First-principles data

compound  space group  system  method  cubic forces at classical thermal displacements percent of harmonic  four phonon percent of heat carrying phonons scattering  tunnelling percent of conductivity
CaBi2O6  P42/mnm  at 300 K  r2SCAN  17  11  3